LiSiBO4 (space group I-4) / r2SCAN / electronic dielectric constant 2.62
tetragonal AlCuGeTe₄ (space group I4̄) / r2SCAN / magnetization M 0.0 Bohr magnetons per atom
URuSi (space group Pnma) / r2SCAN / magnetization M 0.0 Bohr magnetons per atom
rhombohedral Bi₂MgTe₄ (bismuth magnesium telluride) (space group R3̄m), temperature: 900, bands: hse06, doping: 20 / Boltzmann transport at a constant relaxation time (r2SCAN's bands fitted to HSE06's, with spin-orbit coupling) / thermopower at 900 K for hole doping of 10²⁰ cm⁻³ within the constant scattering time approximation 173 uV/K / conductivity effective mass at a hole concentration of 10²⁰ cm⁻³ and 900 K 0.71 m₀ / Fermi surface complexity factor at 900 K for a hole concentration of 10²⁰ cm⁻³ 0.8 / maximum p-type power factor at 900 K (τ = 10 fs) 30.6 μW/(cm K²) / maximum p-type power factor along the best axis at 900 K (τ = 10 fs) 54.9 μW/(cm K²) / peak σS² along the most favourable axis relative to σS² along the least favourable axis at equal p-type doping (900 K) 2.3
Na6MgCl8 (space group Fm-3m), temperature: 300, mass of: Mg, mass: 112.4 / Boltzmann equation in the hybrid HSE06, with Mg's mass set to 112.4 / wave-like tunneling fraction of κ_L at 300 K from the HSE06 Boltzmann transport equation with one element's atomic mass altered 31.63 % / proportion of heat-carrying phonon scattering due to 4-phonon interactions at 300 K (Peierls-Boltzmann equation, HSE06 hybrid functional, one element assigned a different mass) 15.1 % / MFP above which phonons carry half of the heat at 300 K (HSE06 Boltzmann transport, mass of one element altered) 5.7 nm / a-axis phonon thermal conductivity κ_ph at T = 300 K from HSE06 Boltzmann transport with one element's mass artificially changed 1.15 W m-1 K-1 / κ_L along b at 300 K (BTE, HSE06, one element's mass modified) 1.15 W m-1 K-1 / c-axis κ_L at 300 K (HSE06, phonon BTE, one element's mass modified) 1.15 W m-1 K-1
monoclinic YSc₃O₆ (yttrium scandium oxide) (space group P2₁/m), (301̄)-oriented surface / r2SCAN+rVV10 / surface energy σ 1.4 J/m²
monoclinic C₂LaLiN₄ (space group P2₁/m) / HSE06 / computed minimum vertical gap between the valence and conduction bands 4.37 eV
tetragonal Na₂MgSnS₄ (sodium magnesium tin sulfide) (space group I4̄), temperature: 300, mass of: Mg, mass: 112.0 / Boltzmann equation in the hybrid HSE06, with Mg's mass set to 112 / wave-like tunneling fraction of κ_L at 300 K from the HSE06 Boltzmann transport equation with one element's atomic mass altered 7.68 % / proportion of heat-carrying phonon scattering due to 4-phonon interactions at 300 K (Peierls-Boltzmann equation, HSE06 hybrid functional, one element assigned a different mass) 13.9 % / MFP above which phonons carry half of the heat at 300 K (HSE06 Boltzmann transport, mass of one element altered) 26.4 nm / a-axis phonon thermal conductivity κ_ph at T = 300 K from HSE06 Boltzmann transport with one element's mass artificially changed 2.35 W m-1 K-1 / κ_L along b at 300 K (BTE, HSE06, one element's mass modified) 2.35 W m-1 K-1 / c-axis κ_L at 300 K (HSE06, phonon BTE, one element's mass modified) 2.24 W m-1 K-1
hexagonal CHf₂Sb (space group P6₃/mmc) / r2SCAN / bulk modulus K 153 GPa
hexagonal Ti₃V₂Ge₃ (titanium vanadium germanide) (space group P6₃/mcm), gap: HSE06, wavelength: 193, period: 100, width: 30, height: 150 / Meep, on r2SCAN / wire-grid polarizer extinction ratio at 193 nm 25.4 dB / wire-grid polarizer transmittance at 193 nm 31 %
monoclinic Cu₂MnTe₃ (copper manganese telluride) (space group P2₁/m) / r2SCAN / bulk modulus K 22 GPa
chalcopyrite LiGaTe2 (space group I-42d), (211) surface / r2SCAN+rVV10 / surface energy σ 0.5 J/m²